Simulation summary

Crystal, Symmetry, Case, Theory, Remark, Result
Al5AsSb4, P4/mmm, -, PBE, doubtful, density of states within about 0.2 eV of the Fermi level 0.456 states/eV per atom
B2 LiHg, -, -, PBE+D3, -, bulk modulus 32 GPa
CdZn3O4, P-4m2, -, LDA, doubtful: it includes the strain energy of another functional's geometry, formation energy -1.58 eV/atom
Ir2Ni2SiGe3, Pm, at 8 GPa, PBE, -, calculated band gap 0.00 eV
Al7Mo, "Pm-3, no. 200", -, PET-MAD-S 1.6 (machine-learned potential), -, shear modulus (Hill average) 63.27 GPa; Young's modulus (Hill average) 160.1 GPa; elastic constant C11 255.5 GPa; elastic constant C12 43.01 GPa; elastic constant C44 44.10 GPa; Poisson's ratio (Hill average) 0.266
Pt2ZnCoO4, "P2/m, no. 10", -1% biaxial strain in the (100) plane, PET-MAD-S 1.6 (machine-learned potential), -, "energy relative to the unstrained cell 2.982 meV/atom; mean in-plane stress, positive in tension -4.370 GPa"
ScCuMn2S4, "P4/mmm, no. 123", at 8 GPa, PBE, -, change in volume -8.119 %
CuAu-I-type GaAs0.5Sb0.5, -, -, PBEsol+D3(BJ), -, volume 25.0 Å³/atom
GaAlNP, "Pmc2_1, no. 26", "+1.5% biaxial strain in the (001) plane, other dimensions held", PBEsol, doubtful: the gap is so narrow that the bands may be crossed or inverted, calculated band gap 0.09 eV
ZrNbN2, "I4_1/amd, no. 141", -, LDA, -, density of states within about 0.2 eV of the Fermi level 0.442 states/eV per atom
LaScO3, P2/m, -, SevenNet-0 (machine-learned potential), -, formation energy -3.40 eV/atom
Cu6TeSe5, "P3m1, no. 156", -, PBE, -, volume 21.1 Å³/atom
NbSnS4, P-3m1, -, LDA, -, volume 19.6 Å³/atom
ordered Sn0.5Si0.5O2, "Cmmm, no. 65", +0.8% biaxial strain in the (001) plane, LDA, -, volume 10.0 Å³/atom
ordered Mg0.375Zn0.625O, "P3m1, no. 156", P3m1 order with 25% unlike pairs, PBEsol, -, calculated band gap 1.24 eV
hexagonal antiperovskite Ba3NBi, -, -, MACE-MPA-0 (machine-learned potential), without LO-TO splitting, highest zone-center phonon 321 cm-1